Relaxed structures from a DFT study of interstitial Fe in Al4Sb3As (P-43m)

They can include metastable forms and reference structures, such as a clean host or a free molecule. Learned potentials proposed many of the starting structures, and made any amorphous part.

A periodic cell (Al24As6FeSb18, charge +2, atomic moments summing to 3.6 μB), relaxed in r2SCAN+rVV10:
49
Lattice="-6.0351 -6.0351 6.0351 -6.0351 6.0351 6.0351 -6.0351 0 -12.0703" pbc="T T T"
Sb -9.036 -0.021 -9.049
Al -7.485 1.423 -7.473
As -6.012 -0.008 -6.061
Sb -9.065 -3.039 -6.016
Sb -9.043 3.01 -6.032
Al -10.692 -4.676 -4.654
Al -7.446 -1.416 -4.611
Al -10.648 1.438 -4.622
Al -4.587 1.426 -4.6
Sb -12.046 -3.037 -3.03
Fe -9.04 -3.028 -3.026
Sb -15.067 -0.013 -3.009
Sb -9.04 0.012 -3.028
Sb -3.009 -0.013 -3.049
Sb -12.065 3.014 -3.03
Al -13.492 1.428 -1.456
Al -10.619 4.569 -1.457
Al -10.635 -1.408 -1.44
Al -4.574 -1.427 -1.446
Al -7.432 1.438 -1.433
Sb -9.017 -3.039 -0.043
As -12.071 -0.003 0.009
As -6.001 0.003 -0.001
Sb -9.036 3.011 -0.023
Al -13.494 -1.468 1.437
Al -7.435 -1.435 1.428
Al -10.59 1.423 1.42
Al -7.471 4.558 1.448
Al -4.563 1.443 1.458
Sb -12.049 -3.023 3.009
Sb -6.022 -3.036 3.006
Sb -15.073 0.014 3.007
Sb -9.04 -0.024 2.994
Sb -12.061 2.998 3.01
Sb -6.021 3 3.008
Al -7.489 -4.59 4.564
Al -10.576 -1.479 4.581
Al -4.609 -1.434 4.583
Al -13.417 1.362 4.631
Al -7.48 1.442 4.558
Al -4.57 4.559 4.566
Sb -9.021 -3.036 6.049
As -6.041 0.003 6.016
Sb -9.056 2.999 6.002
As -6.069 5.978 5.984
As -12.01 -0.056 6.065
Al -7.465 -1.429 7.463
Al -10.589 1.444 7.486
Al -7.501 4.558 7.47

A periodic cell (Al24As6FeSb18, charge +4, atomic moments summing to 3.7 μB), relaxed in r2SCAN+rVV10:
49
Lattice="-6.0351 -6.0351 6.0351 -6.0351 6.0351 6.0351 -6.0351 0 -12.0703" pbc="T T T"
Sb -9.027 -0.004 -9.026
Al -7.485 1.455 -7.454
As -5.989 0.042 -6.057
Sb -9.071 -3.015 -5.979
Sb -9.042 3.022 -6.007
Al -10.692 -4.67 -4.628
Al -13.492 -1.375 -4.595
Al -7.41 -1.357 -4.632
Al -10.643 1.448 -4.604
Al -4.584 1.46 -4.577
Sb -12.035 -3.01 -3.011
Fe -9.042 -3.009 -3.008
Sb -6.046 -3.011 -2.997
Sb -15.065 0.007 -2.981
Sb -9.042 0.001 -3.003
Sb -3.013 0.006 -3.027
Sb -12.062 3.017 -3.01
Al -16.644 -1.443 -1.439
Al -10.663 -1.365 -1.371
Al -4.582 -1.38 -1.409
Al -7.434 1.448 -1.403
Al -13.496 1.458 -1.426
Al -10.626 4.586 -1.427
Sb -9.006 -3.014 -0.02
As -12.086 0.04 0.048
As -5.995 0.038 0.028
Sb -9.037 3.019 0.001
Al -13.488 -1.444 1.455
Al -7.416 -1.38 1.456
Al -1.46 -1.446 1.452
Al -10.594 1.452 1.45
Al -4.561 1.469 1.482
Al -7.472 4.595 1.463
Sb -12.055 -3.015 3.036
Sb -6.022 -3.024 3.03
Sb -15.075 0.017 3.034
Sb -9.049 -0.006 3.018
Sb -6.023 3.016 3.029
Al -7.484 -4.572 4.596
Al -10.581 -1.45 4.614
Al -4.623 -1.385 4.608
Al -7.482 1.467 4.582
Al -13.424 1.37 4.662
As -6.043 0.037 6.03
Sb -9.063 3.013 6.019
As -6.073 5.997 6.005
Sb -9.01 -3.021 6.08
As -12.004 -0.038 6.091
Al -10.594 1.462 7.504

A periodic cell (Al24As6FeSb18, atomic moments summing to 2.3 μB), relaxed in r2SCAN+rVV10 with forces of up to 0.13 eV/Å left:
49
Lattice="-6.0351 -6.0351 6.0351 -6.0351 6.0351 6.0351 -6.0351 0 -12.0703" pbc="T T T"
Al -7.475 -1.443 -10.619
Sb -9.052 -0.003 -9.045
Al -10.633 -1.438 -7.469
Al -7.48 1.426 -7.454
As -12.057 -6.018 -6.014
Sb -9.054 -3.028 -6.037
As -6.059 -0.032 -6.005
Sb -9.053 3.015 -6.029
Al -10.608 -4.564 -4.564
Al -7.504 -1.491 -4.563
Al -13.511 -1.438 -4.589
Al -10.632 1.441 -4.592
Al -4.603 1.431 -4.591
Sb -12.08 -3.028 -3.007
Fe -9.043 -3.021 -3.031
Sb -15.087 0.004 -3.016
Sb -9.052 -0.015 -3.017
Sb -3.014 0.002 -3.017
Sb -12.07 3.016 -3.012
Sb -6.032 3.015 -3.017
Al -10.601 -1.486 -1.466
Al -16.654 -1.438 -1.433
Al -4.592 -1.437 -1.44
Al -13.498 1.431 -1.439
Al -7.47 1.438 -1.439
Al -10.634 4.595 -1.433
Sb -9.05 -3.03 0
As -12.047 -0.031 -0.02
As -6.026 0.01 0.01
Sb -9.052 3.014 -0.004
Al -13.505 -1.445 1.44
Al -7.47 -1.443 1.439
Al -10.622 1.428 1.425
Al -7.483 4.594 1.436
Al -4.58 1.461 1.459
Sb -6.033 -3.018 3.021
Sb -15.086 0.004 3.019
Sb -9.05 -0.004 3.011
Sb -12.059 3.005 3.013
Sb -6.035 3.035 3.02
Al -7.477 -4.585 4.596
Al -10.625 -1.443 4.589
Al -13.525 1.466 4.571
Al -7.487 1.46 4.581
Sb -9.049 -3.01 6.036
As -12.079 0.015 6.021
As -6.045 0.01 6.032
Sb -9.053 3.026 6.038
Al -10.624 1.452 7.479

A periodic cell (Al24As6FeSb18, atomic moments summing to 3.2 μB), relaxed in r2SCAN+rVV10:
49
Lattice="-6.0351 -6.0351 6.0351 -6.0351 6.0351 6.0351 -6.0351 0 -12.0703" pbc="T T T"
Sb -9.038 -0.003 -9.053
Al -7.463 1.446 -7.483
Sb -9.08 -3.006 -6.05
As -6.036 0.012 -6.029
Sb -9.038 3.013 -6.037
Al -10.621 -4.61 -4.604
Al -7.492 -1.461 -4.589
Al -13.497 -1.432 -4.586
Al -10.626 1.452 -4.595
Al -4.576 1.462 -4.618
Sb -12.038 -3.01 -3.011
Fe -9.052 -3.019 -3.014
Sb -6.035 -3.012 -2.999
Sb -15.081 -0.008 -3.005
Sb -9.063 0 -3
Sb -3.014 0.009 -3.033
Sb -12.077 3.017 -3.019
Al -10.68 -1.383 -1.402
Al -4.586 -1.416 -1.443
Al -13.527 1.464 -1.44
Al -7.467 1.457 -1.443
Al -10.645 4.579 -1.429
Sb -9.04 -3.009 -0.059
As -6.019 0.02 0.005
As -12.112 0.054 0.046
Sb -9.057 3.015 0.002
Al -7.466 -1.441 1.423
Al -13.518 -1.454 1.459
Al -10.624 1.458 1.463
Al -4.573 1.452 1.46
Al -7.48 4.566 1.464
Sb -12.051 -3.019 3.011
Sb -6.039 -3.024 3.011
Sb -15.095 -0.014 3.036
Sb -9.053 -0.019 3.007
Sb -6.035 3.002 3.026
Al -7.474 -4.606 4.587
Al -10.593 -1.474 4.602
Al -4.614 -1.419 4.575
Al -13.465 1.391 4.597
Al -7.499 1.444 4.579
Al -4.587 4.569 4.585
As -6.045 0.017 6.03
Sb -9.077 3.008 6.026
As -6.044 5.998 6.022
Sb -9.021 -3.029 6.052
As -12.041 -0.054 6.066
Al -10.617 1.428 7.492
Al -7.499 4.567 7.468

A periodic cell (Al24As6FeSb18, charge -2, atomic moments summing to 1.8 μB), relaxed in r2SCAN+rVV10 with forces of up to 0.18 eV/Å left:
49
Lattice="-6.0351 -6.0351 6.0351 -6.0351 6.0351 6.0351 -6.0351 0 -12.0703" pbc="T T T"
Al -7.511 1.377 -7.572
As -6.029 0.012 -6.08
Sb -9.167 2.83 -6.145
Sb -9.056 -2.901 -6.03
Al -10.656 -4.678 -4.712
Al -7.474 -1.382 -4.597
Al -10.703 1.373 -4.598
Al -4.612 1.451 -4.606
Sb -12.073 -3.069 -3.081
Sb -3.046 -0.057 -3.098
Sb -6.101 3.036 -3.079
Sb -9.091 -0.012 -3.009
Sb -12.137 2.97 -3.012
Al -10.689 -1.477 -1.472
Al -4.599 -1.466 -1.478
Al -13.655 1.328 -1.496
Al -7.503 1.446 -1.476
Al -10.66 4.547 -1.474
Al -15.817 -0.618 -0.593
Sb -9.08 -3.012 -0.008
As -12.045 -0.013 0.013
As -6.066 -0.026 -0.04
As -0.128 -0.039 -0.042
Sb -9.051 3.017 -0.012
Fe -14.374 0.703 0.743
Al -13.686 -1.551 1.289
Al -7.504 -1.459 1.428
Al -10.609 1.437 1.425
Al -4.696 1.461 1.447
Al -7.416 4.474 1.482
Sb -3.07 -0.058 2.935
Sb -6.058 -3.073 2.975
Sb -9.049 0.001 3.002
Sb -12.099 3.002 2.991
Sb -15.087 0.019 3.109
Sb -5.857 3.118 3.111
Al -7.546 -4.644 4.523
Al -10.654 -1.459 4.537
Al -4.637 -1.464 4.543
Al -7.415 1.486 4.47
Al -13.507 1.443 4.637
Sb -9.119 -3.086 5.954
As -12.084 -0.038 6.028
As -6.1 -0.05 5.995
Sb -9.07 2.957 5.961
Al -7.523 -1.536 7.402
Al -10.629 1.405 7.425
Al -7.53 4.523 7.435
Sb -9.112 -0.11 8.92

A periodic cell (Al24As6FeSb18, charge -4), relaxed in r2SCAN+rVV10 with forces of up to 0.16 eV/Å left:
49
Lattice="-6.0351 -6.0351 6.0351 -6.0351 6.0351 6.0351 -6.0351 0 -12.0703" pbc="T T T"
Al -7.483 1.365 -7.576
Al -10.592 -1.524 -7.463
As -5.99 0.027 -6.076
Sb -9.163 2.785 -6.149
Sb -8.962 -2.916 -5.97
Al -10.595 -4.749 -4.739
Al -7.462 -1.321 -4.579
Al -10.705 1.363 -4.58
Al -4.608 1.478 -4.611
Sb -12.023 -3.099 -3.102
Sb -3.05 -0.041 -3.101
Sb -6.078 -3.028 -3.04
Sb -9.099 -0.002 -2.961
Sb -12.157 2.944 -2.987
Al -4.616 -1.457 -1.487
Al -13.717 1.277 -1.499
Al -7.512 1.476 -1.455
Al -10.637 4.58 -1.512
Al -10.75 -1.421 -1.426
Al -15.812 -0.648 -0.648
As -0.144 -0.068 -0.057
Sb -9.081 -2.956 0.009
As -6.061 -0.007 -0.026
As -12.095 0.053 0.031
Sb -9.062 3.049 0.005
Fe -14.458 0.619 0.628
Al -13.756 -1.506 1.267
Al -10.615 1.436 1.413
Al -7.495 -1.438 1.462
Al -4.678 1.462 1.461
Al -7.419 4.492 1.473
Sb -12.171 -2.973 2.932
Sb -3.064 -0.078 2.948
Sb -6.03 -3.076 2.992
Sb -9.054 0.02 3.031
Sb -15.065 0.023 3.11
Sb -5.873 3.116 3.111
Al -7.543 -4.654 4.522
Al -10.674 -1.462 4.531
Al -7.412 1.486 4.498
Al -13.546 1.457 4.642
Sb -9.119 -3.092 5.94
As -6.07 -0.067 5.989
As -12.093 -0.023 6.017
Sb -9.079 2.974 5.961
Al -7.484 -1.567 7.381
Al -10.633 1.402 7.404
Al -7.521 4.508 7.442
Sb -9.113 -0.147 8.845

A periodic cell (Al24As6FeSb18, charge -3, atomic moments summing to 1.2 μB), relaxed in r2SCAN+rVV10 with forces of up to 0.14 eV/Å left:
49
Lattice="-6.0351 -6.0351 6.0351 -6.0351 6.0351 6.0351 -6.0351 0 -12.0703" pbc="T T T"
Al -7.497 1.379 -7.569
As -6.029 0.01 -6.064
Sb -9.161 2.826 -6.145
Sb -9.021 -2.901 -6.047
Al -10.577 -4.703 -4.694
Al -7.485 -1.377 -4.59
Al -10.702 1.381 -4.596
Al -4.619 1.458 -4.6
Sb -12.044 -3.081 -3.09
Sb -3.046 -0.052 -3.095
Sb -9.102 -0.014 -2.995
Sb -12.157 2.959 -3.008
Al -4.611 -1.466 -1.484
Al -13.682 1.307 -1.501
Al -7.512 1.46 -1.475
Al -10.676 4.542 -1.475
Al -10.717 -1.461 -1.447
Al -15.785 -0.609 -0.61
Sb -9.082 -3.005 -0.004
As -12.064 0.027 -0.003
As -6.071 -0.018 -0.037
As -0.106 -0.026 -0.035
Sb -9.062 3.022 -0.001
Fe -14.375 0.68 0.704
Al -13.712 -1.512 1.291
Al -7.504 -1.458 1.438
Al -10.611 1.427 1.42
Al -4.687 1.461 1.45
Al -7.42 4.476 1.479
Sb -12.155 -2.982 2.943
Sb -3.068 -0.06 2.942
Sb -6.046 -3.074 2.98
Sb -9.056 0.001 3.016
Sb -12.109 2.992 2.991
Sb -15.094 -0.033 3.133
Sb -5.861 3.116 3.109
Al -7.534 -4.651 4.53
Al -10.666 -1.468 4.539
Al -7.419 1.491 4.476
Al -4.618 -1.478 4.566
Al -13.536 1.431 4.625
Sb -9.113 -3.088 5.95
As -12.095 -0.032 6.019
As -6.093 -0.043 5.991
Sb -9.07 2.974 5.96
Al -7.5 -1.542 7.397
Al -10.633 1.408 7.409
Al -7.515 4.538 7.434
Sb -9.118 -0.122 8.88

A periodic cell (Al24As6FeSb18, charge -1, atomic moments summing to 1.6 μB), relaxed in r2SCAN+rVV10 with forces of up to 0.21 eV/Å left:
49
Lattice="-6.0351 -6.0351 6.0351 -6.0351 6.0351 6.0351 -6.0351 0 -12.0703" pbc="T T T"
Al -7.428 1.473 -7.578
Al -10.657 -1.48 -7.422
Sb -9.006 -3.051 -6.059
As -6.028 0.001 -6.102
Sb -8.968 3.038 -6.089
As -12.083 0.007 -6.005
Al -10.603 -4.917 -4.922
Al -7.465 -1.448 -4.625
Al -4.603 1.434 -4.648
Al -10.564 1.479 -4.647
Al -13.47 -1.487 -4.534
Sb -11.911 -3.16 -3.185
Sb -3.091 -0.02 -3.059
Sb -12.021 3.061 -3.09
Sb -15.042 -0.02 -2.979
Sb -9.029 0.009 -3.048
Al -10.622 -1.499 -1.541
Al -13.426 1.496 -1.518
Al -7.478 1.453 -1.452
Al -10.574 4.614 -1.499
Al -4.611 -1.443 -1.417
Al -16.642 -1.13 -1.117
As -12.031 -0.025 -0.056
Sb -9.048 -3.004 -0.016
Fe -14.729 0.011 -0.007
As -6.049 0.025 0.037
As -0.422 0.001 -0.004
Sb -9.037 3.029 -0.004
Al -10.618 1.441 1.417
Al -13.425 -1.497 1.464
Al -7.489 -1.45 1.466
Al -1.635 -1.501 1.509
Al -4.647 1.506 1.532
Al -7.465 4.549 1.51
Sb -12 -3.032 3.039
Sb -15.025 0.002 2.964
Sb -9.037 0.031 3.029
Sb -12.061 3.026 3.002
Sb -6.074 -3.04 3.06
Sb -3.102 0.004 3.08
Sb -5.942 3.152 3.184
Al -7.693 -4.518 4.551
Al -10.633 -1.386 4.62
Al -13.517 1.464 4.57
Al -7.457 1.492 4.601
Sb -9.128 -2.953 6.096
As -12.122 0 6.066
Sb -9.146 2.947 6.061
Al -10.663 1.385 7.553

A periodic cell (Al24As6FeSb18, charge -1, atomic moments summing to 2.6 μB), relaxed in r2SCAN+rVV10:
49
Lattice="-6.0351 -6.0351 6.0351 -6.0351 6.0351 6.0351 -6.0351 0 -12.0703" pbc="T T T"
Sb -9.046 0 -9.047
Al -7.468 1.441 -7.467
Sb -9.06 -3.018 -6.045
As -6.05 -0.01 -6.014
Sb -9.047 3.015 -6.039
As -12.057 6.025 -6.023
Al -10.599 -4.566 -4.563
Al -7.507 -1.488 -4.561
Al -4.594 1.449 -4.598
Al -10.627 1.456 -4.588
Sb -12.079 -3.022 -3.019
Fe -9.045 -3.013 -3.027
Sb -15.087 0.002 -3.012
Sb -9.052 0.01 -3.015
Sb -3.015 0.003 -3.021
Sb -12.076 3.019 -3.011
Al -10.596 -1.486 -1.47
Al -4.586 -1.433 -1.441
Al -13.508 1.448 -1.432
Al -7.476 1.455 -1.443
Al -10.633 4.588 -1.434
Sb -9.043 -3.019 0.01
As -12.056 -0.01 -0.013
As -6.025 0.012 0.006
Sb -9.055 3.016 0.005
Al -13.505 -1.45 1.44
Al -7.469 -1.436 1.449
Al -10.633 1.44 1.436
Al -7.479 4.585 1.449
Al -4.576 1.451 1.457
Sb -12.06 -3.017 3.018
Sb -6.035 -3.023 3.02
Sb -15.086 -0.018 3.02
Sb -9.056 -0.002 3.015
Sb -12.056 3.013 3.022
Sb -6.035 3.017 3.022
Al -7.472 -4.61 4.593
Al -10.614 -1.452 4.598
Al -4.599 -1.434 4.589
Al -13.537 1.469 4.566
Al -7.494 1.451 4.585
Al -4.588 4.586 4.59
Sb -9.038 -3.021 6.035
As -12.08 -0.01 6.027
As -6.043 0.012 6.032
Sb -9.067 3.015 6.043
Al -7.48 -1.434 7.481
Al -10.631 1.426 7.483
Al -7.486 4.583 7.478

A periodic cell (Al24As6FeSb18, charge +1, atomic moments summing to 2.9 μB), relaxed in r2SCAN+rVV10 with forces of up to 0.14 eV/Å left:
49
Lattice="-6.0351 -6.0351 6.0351 -6.0351 6.0351 6.0351 -6.0351 0 -12.0703" pbc="T T T"
Sb -9.036 -0.017 -9.062
Al -7.474 1.412 -7.479
Al -10.608 4.575 -7.491
Sb -9.054 -3.031 -6.05
Sb -9.038 3.003 -6.051
As -6.025 -0.027 -6.038
Al -10.611 -4.632 -4.598
Al -7.489 -1.442 -4.595
Al -10.628 1.44 -4.617
Al -4.575 1.424 -4.607
Sb -12.055 -3.031 -3.019
Fe -9.036 -3.032 -3.02
Sb -15.075 -0.012 -3.023
Sb -9.047 0.013 -3.021
Sb -2.998 -0.005 -3.036
Sb -12.066 3.003 -3.032
Al -10.633 -1.412 -1.452
Al -4.576 -1.431 -1.456
Al -13.5 1.422 -1.461
Al -7.446 1.441 -1.443
Al -10.627 4.557 -1.445
Sb -9.03 -3.037 -0.05
As -12.072 -0.01 0.006
As -6.008 0.004 -0.004
Sb -9.039 3.005 -0.011
Al -13.497 -1.482 1.434
Al -7.456 -1.445 1.416
Al -10.603 1.423 1.429
Al -7.471 4.566 1.444
Al -4.565 1.448 1.453
Sb -12.042 -3.032 3.006
Sb -6.026 -3.028 3
Sb -15.071 -0.038 3.017
Sb -9.039 -0.021 2.996
Sb -12.063 3 3.011
Sb -6.021 3.009 3.013
Al -7.468 -4.593 4.577
Al -10.587 -1.472 4.578
Al -4.598 -1.435 4.574
Al -13.463 1.366 4.589
Al -7.479 1.441 4.563
Sb -9.025 -3.033 6.038
As -12.031 -0.036 6.044
As -6.034 -0.001 6.019
Sb -9.05 3.007 6.006
As -6.029 6.018 6.026
Al -7.465 -1.441 7.467
Al -10.598 1.446 7.476
Al -7.482 4.567 7.467

A periodic cell (Al24As6FeSb18, charge +1, atomic moments summing to 4 μB), relaxed in r2SCAN+rVV10:
49
Lattice="-6.0351 -6.0351 6.0351 -6.0351 6.0351 6.0351 -6.0351 0 -12.0703" pbc="T T T"
Sb -9.025 -0.023 -9.056
Al -7.461 1.446 -7.496
As -5.998 0.03 -6.074
Sb -9.074 -3.027 -6.014
Sb -9.025 3.013 -6.037
Al -10.701 -4.69 -4.688
Al -13.481 -1.436 -4.601
Al -7.446 -1.406 -4.628
Al -10.63 1.448 -4.617
Al -4.574 1.455 -4.619
Sb -3.022 -0.016 -3.056
Sb -12.011 -3.031 -3.037
Fe -9.038 -3.022 -3.028
Sb -6.057 -3.029 -3.011
Sb -15.053 -0.019 -3.003
Sb -9.043 0.01 -3.025
Sb -12.063 3.018 -3.028
Al -4.59 -1.429 -1.452
Al -10.615 4.591 -1.464
Al -10.645 -1.389 -1.412
Al -7.448 1.448 -1.44
Al -13.504 1.457 -1.441
Sb -9.009 -3.028 -0.052
As -12.091 0.04 0.031
As -6.008 0.008 -0.004
Sb -9.05 3.014 -0.019
Al -7.443 -1.438 1.428
Al -10.613 1.449 1.444
Al -4.555 1.43 1.448
Al -13.504 -1.445 1.451
Al -7.473 4.539 1.461
Sb -12.049 -3.019 3.006
Sb -6.021 -3.039 3.004
Sb -15.078 0.037 3.009
Sb -9.048 -0.024 2.996
Sb -6.021 2.973 3.007
Al -7.484 -4.62 4.552
Al -10.563 -1.499 4.591
Al -4.602 -1.433 4.58
Al -7.488 1.432 4.566
Al -4.568 4.538 4.552
Al -13.407 1.343 4.662
Sb -8.997 -3.051 6.048
As -6.035 0.007 6.017
Sb -9.082 2.985 6.003
As -6.083 5.934 5.955
As -11.992 -0.103 6.092
Al -10.591 1.413 7.497
Al -7.51 4.537 7.456

A periodic cell (Al24As6FeSb18, charge +3, atomic moments summing to 4.2 μB), relaxed in r2SCAN+rVV10:
49
Lattice="-6.0351 -6.0351 6.0351 -6.0351 6.0351 6.0351 -6.0351 0 -12.0703" pbc="T T T"
Sb -9.024 -0.025 -9.052
Al -7.486 1.43 -7.476
As -5.984 0.021 -6.083
Sb -9.065 -3.032 -6.021
Sb -9.045 3.005 -6.027
Al -7.406 -1.399 -4.668
Al -10.681 -4.678 -4.649
Al -10.643 1.419 -4.625
Al -4.585 1.433 -4.587
Sb -12.041 -3.027 -3.034
Fe -9.03 -3.025 -3.036
Sb -15.067 -0.022 -3.009
Sb -9.039 -0.037 -3.03
Sb -3.011 -0.021 -3.048
Sb -12.057 3.003 -3.035
Sb -6.026 3.005 -3.019
Al -13.494 1.429 -1.464
Al -10.623 4.553 -1.454
Al -10.666 -1.408 -1.393
Al -4.579 -1.418 -1.43
Al -7.438 1.419 -1.429
Sb -9.015 -3.03 -0.03
As -12.089 0.015 0.023
As -5.998 0.011 0.008
Sb -9.036 3.004 -0.025
Al -13.49 -1.479 1.432
Al -7.423 -1.421 1.438
Al -10.594 1.427 1.423
Al -7.47 4.559 1.439
Al -4.558 1.446 1.465
Sb -6.022 -3.042 3.005
Sb -15.073 -0.003 3.008
Sb -9.051 -0.027 2.995
Sb -12.075 3.01 3.012
Sb -6.023 3.005 3.005
Al -7.488 -4.591 4.569
Al -10.587 -1.483 4.583
Al -4.617 -1.423 4.576
Al -13.437 1.36 4.635
Al -7.486 1.445 4.554
Al -4.575 4.558 4.576
As -6.042 0.01 6.004
Sb -9.056 2.998 6.002
As -6.069 5.983 5.986
Sb -9.02 -3.036 6.05
As -12.009 -0.053 6.062
Al -7.461 -1.417 7.446
Al -10.591 1.441 7.482
Al -7.491 4.554 7.468

A periodic cell (Al24As6FeSb18, charge +1, atomic moments summing to 2.9 μB), relaxed in r2SCAN+rVV10 with forces of up to 0.26 eV/Å left:
49
Lattice="-6.0351 -6.0351 6.0351 -6.0351 6.0351 6.0351 -6.0351 0 -12.0703" pbc="T T T"
Al -7.495 1.407 -7.513
Sb -9.091 2.977 -6.072
Sb -9.081 -3.046 -6.04
As -6.067 -0.029 -6.042
Al -10.665 -4.625 -4.621
Al -7.505 -1.479 -4.602
Al -10.667 1.414 -4.619
Al -4.607 1.408 -4.613
Sb -12.094 -3.049 -3.042
Sb -9.081 -0.021 -3.023
Sb -3.038 -0.038 -3.046
Sb -12.115 2.973 -3.026
Sb -6.065 2.974 -3.015
Fe -9.008 2.98 -2.896
Al -10.667 -1.482 -1.455
Al -4.586 -1.494 -1.467
Al -10.682 4.59 -1.479
Al -7.439 1.329 -1.425
Al -13.56 1.395 -1.44
Sb -9.062 2.976 -0.053
Sb -9.081 -3.043 -0.019
As -12.11 -0.051 -0.004
As -6.026 -0.076 0.02
Al -13.57 -1.486 1.437
Al -10.662 1.409 1.417
Al -4.6 1.427 1.441
Al -7.491 4.569 1.413
Al -7.517 -1.497 1.453
Sb -6.058 -3.053 3.012
Sb -15.11 -0.007 3.014
Sb -9.087 -0.023 2.991
Sb -3.043 -0.033 3.009
Sb -12.087 2.994 2.999
Sb -6.067 2.985 2.996
Al -7.515 -4.617 4.565
Al -10.651 -1.454 4.582
Al -4.613 -1.481 4.576
Al -13.517 1.429 4.59
Al -7.512 1.415 4.565
Al -4.633 4.575 4.561
Sb -9.085 -3.048 6.009
As -12.082 -0.014 6.027
As -6.068 -0.036 6.016
Sb -9.062 2.982 6.026
As -6.07 6.005 6.013
Al -7.515 -1.484 7.462
Al -10.637 1.43 7.478
Al -7.509 4.572 7.461
Sb -9.076 -0.034 9.037

A periodic cell (Al24As6FeSb18, atomic moments summing to 2.2 μB), relaxed in r2SCAN+rVV10 with forces of up to 0.16 eV/Å left:
49
Lattice="-6.0351 -6.0351 6.0351 -6.0351 6.0351 6.0351 -6.0351 0 -12.0703" pbc="T T T"
Al -7.469 1.443 -7.514
Sb -9.049 -3.025 -6.057
As -6.034 -0.004 -6.053
Sb -9.049 3.006 -6.066
Al -10.627 -4.589 -4.609
Al -7.478 -1.455 -4.611
Al -10.616 1.439 -4.612
Al -4.601 1.445 -4.595
Sb -12.057 -3.018 -3.034
Sb -9.048 -0.01 -3.038
Sb -3.021 -0.022 -3.039
Sb -12.066 3.01 -3.041
Sb -6.047 3.018 -3.037
Al -4.596 -1.452 -1.453
Al -10.616 -1.448 -1.457
Al -13.518 1.438 -1.472
Al -7.48 1.445 -1.466
Al -10.622 4.586 -1.463
Sb -9.057 -3.034 -0.015
As -12.068 0 -0.017
As -6.047 -0.014 -0.012
Fe -2.948 -0.015 0.005
Sb -9.056 3.01 -0.016
Al -13.521 -1.452 1.417
Al -7.488 -1.468 1.436
Al -10.619 1.439 1.438
Al -4.579 1.415 1.421
Al -7.471 4.567 1.43
Sb -6.039 -3.032 3.001
Sb -15.088 -0.008 2.995
Sb -9.054 -0.019 3.01
Sb -3.002 -0.023 2.99
Sb -12.07 3.012 3.008
Sb -6.018 2.989 2.983
Al -7.475 -4.613 4.561
Al -10.629 -1.471 4.579
Al -4.588 -1.461 4.563
Al -13.517 1.435 4.573
Al -7.465 1.437 4.564
Sb -9.042 -3.045 6.013
As -12.071 -0.012 6.021
As -6.022 -0.008 6.012
Sb -9.047 3.004 6.005
Al -7.456 4.565 7.44
Al -7.463 -1.467 7.454
Al -10.627 1.444 7.462
Sb -9.044 -0.014 9.015
Al -10.615 -1.464 10.582
As -12.062 -0.008 12.039

A periodic cell (Al24As6FeSb18, charge -1, atomic moments summing to 2.5 μB), relaxed in r2SCAN+rVV10 with forces of up to 0.18 eV/Å left:
49
Lattice="-6.0351 -6.0351 6.0351 -6.0351 6.0351 6.0351 -6.0351 0 -12.0703" pbc="T T T"
Sb -9.025 -0.063 -9.047
Al -10.608 -1.488 -7.467
Al -7.46 1.417 -7.483
Al -10.589 4.559 -7.476
Sb -9.034 -3.046 -6.014
As -12.052 -0.035 -6.028
As -6.005 -0.022 -6.03
Sb -9.034 2.964 -6.03
As -12.041 6.001 -6.039
Al -10.584 -4.64 -4.574
Al -13.496 -1.474 -4.577
Al -7.452 -1.478 -4.579
Al -10.591 1.394 -4.573
Al -4.564 1.444 -4.573
Al -13.479 4.553 -4.597
Sb -12.042 -3.067 -3.031
Sb -9.047 -0.066 -2.99
Sb -15.047 -0.022 -2.995
Sb -3.002 -0.05 -3.019
Sb -12.026 2.992 -3.023
Sb -6.007 2.981 -2.971
Al -10.619 -1.525 -1.407
Al -4.564 -1.483 -1.425
Al -7.468 1.399 -1.443
Al -13.478 1.454 -1.433
Al -10.587 4.562 -1.441
Fe -12.018 -3.135 -0.012
Sb -8.997 -3.067 0.007
As -12.034 -0.001 0.003
As -6.006 -0.032 0.013
Sb -9.011 2.993 0
Al -13.441 -1.526 1.413
Al -10.597 1.448 1.449
Al -7.45 -1.474 1.456
Al -4.558 1.395 1.46
Al -7.439 4.554 1.455
Sb -6.02 -3.057 3.031
Sb -15.031 -0.068 2.996
Sb -9.031 -0.027 3.012
Sb -12.051 2.987 3.036
Sb -6.001 2.98 3.027
Al -7.465 -4.642 4.591
Al -10.574 -1.471 4.609
Al -13.489 1.391 4.586
Al -7.455 1.405 4.594
As -12.028 -0.034 6.048
Sb -9.026 2.978 6.047
Sb -9.021 -3.062 6.051
Al -10.595 1.407 7.5

A periodic cell (Al24As6FeSb18, charge +2, atomic moments summing to 3.6 μB), relaxed in r2SCAN+rVV10 with forces of up to 0.27 eV/Å left:
49
Lattice="-6.0351 -6.0351 6.0351 -6.0351 6.0351 6.0351 -6.0351 0 -12.0703" pbc="T T T"
Al -7.431 1.344 -7.442
Sb -9.066 -3.044 -6.058
As -6.011 -0.076 -6.019
Sb -9.043 2.969 -6.047
Al -10.629 -4.614 -4.606
Al -7.501 -1.493 -4.591
Al -10.648 1.414 -4.586
Al -4.59 1.426 -4.6
Sb -12.109 -3.053 -3.02
Sb -9.083 -0.042 -3.043
Sb -3.025 -0.031 -3.033
Sb -12.093 2.99 -3.022
Sb -6.043 2.988 -3.035
Al -4.591 -1.499 -1.487
Al -7.518 1.427 -1.49
Al -10.609 4.536 -1.461
Al -10.646 -1.457 -1.444
Al -16.677 -1.407 -1.373
Al -13.509 1.413 -1.43
As -6.099 -0.077 -0.072
Sb -9.081 -3.054 -0.033
As -12.069 -0.017 -0.003
As -0.043 -0.011 0.018
Sb -9.04 2.985 -0.001
Al -4.662 1.341 1.317
Al -13.503 -1.454 1.431
Al -7.517 -1.504 1.429
Al -10.621 1.431 1.441
Al -7.484 4.593 1.408
Sb -6.046 -3.05 2.998
Sb -15.109 -0.039 2.989
Sb -9.05 -0.027 2.995
Sb -3.045 0.002 2.999
Sb -12.086 2.977 2.997
Sb -6.023 2.992 3.002
Fe -3.221 3.024 2.982
Al -7.489 -4.629 4.559
Al -4.602 -1.49 4.569
Al -10.657 -1.441 4.558
Al -13.549 1.425 4.552
Al -7.495 1.393 4.591
Sb -9.077 -3.035 6.017
As -12.094 -0.014 5.998
As -6.019 -0.024 6.006
Sb -9.06 2.985 6.018
Al -7.461 -1.439 7.434
Al -10.661 1.415 7.436
Al -7.503 4.547 7.474
Sb -9.069 -0.02 9.035
